Q: What does PET-OMAD-S (machine-learned potential) give for tetragonal BaMgAgGe₂ (space group I4̄m2)?
A: The frequency of the lowest Γ-point optical mode (negative values denote imaginary frequencies) is 58.77 cm⁻¹.

Task: estimate the MEAM (force field) result for hexagonal MoPt₅ (space group P6̄2m).
Answer: frequency of the lowest Γ-point optical mode (negative values denote imaginary frequencies) 73.60 cm⁻¹

Q: What does rVV10 give for monoclinic PdTeO₃ (space group P2₁/m)?
A: The frequency of the lowest Γ-point optical mode (negative values denote imaginary frequencies) is 85.50 cm⁻¹.

Task: estimate the PBEsol result for monoclinic Sn₅S₆ (space group C2/m).
Answer: frequency of the lowest Γ-point optical mode (negative values denote imaginary frequencies) 45.29 cm⁻¹